{"compound": "amorphous GaZnO_x (Ga/Zn = 1/2)", "system": "Zn atom (bonded to 4 O; 3.96 Å from the defect) at interstitial H (charge -1; as a hydroxyl; nearest metals Zn at 2.2 Å, Zn at 2.4 Å, Zn at 2.4 Å, Zn at 2.5 Å and Zn at 2.6 Å)", "method": "r2SCAN meta-GGA", "remark": "such values missed their lab check; a learned potential made the glass; metals trap two of the electrons, and in HSE06 such forms are almost never as stable as charge +1; includes a lasting rearrangement of the glass", "quadrupole coupling C_Q of ⁶⁷Zn [MHz]": 27.0, "field-gradient asymmetry η": 0.85}